Simulation summary

Within rev-vdW-DF2, Br in place of one Pd atom in the top plane of the Pd(111) surface (Br relaxes off the site) (remark: this method missed its lab check on pure metals) is found to have a ΔE for host + HBr(g) → host with Br replacing one Pd + ½ H2(g) + Pd(s) of -0.63 eV and a segregation energy relative to the equivalent site 4.5 Å below the surface (negative if this site is favored) of -2.04 eV.
Within LAK, hexagonal Zr5Al4 (space group P63/mcm) (r2SCAN structure) is found to have an average Fermi velocity of 3.25 ×10⁵ m/s.
Within HSE06 ΔSCF, an O atom (bonded to 2 Si at 1.61 to 1.68 Å with an angle of 131°; 3.1 Å from the defect's centre; 1.4 Å into the amorphous SiO2 from the interface) at a Si dangling bond (backed by three Si, a centre of the Pb family) (charge -1; 0.7 Å into the Si from the interface) in a stack of SiO2 on Si(001) under 1.5% biaxial tension (remark: atoms' shifts narrowly missed their lab check; one small model of the interface) is found to have a ΔEB(O 1s) referenced to the average line position inside the a-SiO2 layer without the defect of -1.58 eV.
Within PBEsol + transition-state theory with r2SCAN vibrations, cubic trinickel silicide (space group Pm-3m) (0.2 at.% excess Si) (remark: the same calculation in r2SCAN missed its lab check on diffusion in compounds) is found to have an Arrhenius activation energy of the Si net-transport diffusion coefficient (not the tracer one) at 300 °C of 2.19 eV, a lg D of Si at 100 °C, mass-transport diffusivity rather than tracer diffusivity, D in cm² s⁻¹ of -33.4, a lg D of Si at 300 °C, mass-transport diffusivity rather than tracer diffusivity, D in cm² s⁻¹ of -23.1 and a lg D of Si at 400 °C, mass-transport diffusivity rather than tracer diffusivity, D in cm² s⁻¹ of -20.2.
Within PBEsol, interfacial W in the Mo(110)/N-TaN(0001) coincidence interface (N-terminated TaN, WC structure type) (one solute atom per 1.05 nm², matched at 15:14 surface cells, rotated by 0.4°, TaN strained by 1.4% and -0.7%) (remark: the same calculation in r2SCAN missed its lab check; an idealized interface, with no sites tried inside the TaN; the fracture surfaces are metastable) is found to have a Rice-Wang ΔW_sep per solute, solute retained on the cleaved TaN surface (< 0 embrittling) of -0.63 eV.
Within RPBE on r2SCAN+rVV10 geometries, one Mo atom on suspended single-layer 1H-WSe2 with a vacancy cluster of one W plus three nearest-neighbour Se atoms, cut from the top face (remark: not checked against measurements; leaving the opening costs more) is found to have a permeation barrier across the sheet, referenced to the lowest-energy site of 1.44 eV.
Sb_Te at the perfect screw dislocation in cubic cadmium telluride (space group F-43m) (Burgers vector 1/2⟨110⟩, line along ⟨110⟩, core structure: shuffle set, in the middle of a six-membered ring, one defect per 18.5 Å of line) was studied in r2SCAN, where its shortest bond length of Sb at the dislocation core in the +1 charge state equals 2.74 Å, its Löwdin charge on Sb at the dislocation core in charge state +1 equals -0.77 e, its distance of the lowest-energy site from the dislocation core centre, charge state +1 equals 2.3 Å and its Voronoi excess volume, before segregation, of its most favourable core site at charge +1 equals -1.4 %.
Within r2SCAN, an O atom (bonded to 2 In, 1 Ga and 1 Zn; 2.71 Å from the defect) at an O vacancy holding two H (charge +2; as one H on metal and a hydroxyl; the missing O was bonded to 3 In and 1 Zn; nearest metals Zn at 1.9 Å, In at 2.1 Å, In at 2.2 Å, In at 2.4 Å and In at 3.6 Å) in amorphous 4:1:1 indium-gallium-zinc oxide (remark: such values missed their lab check; a learned potential made the glass) is found to have a ¹⁷O quadrupolar coupling constant C_Q of -2.05 MHz and an asymmetry ηQ of the quadrupole coupling tensor of 0.10.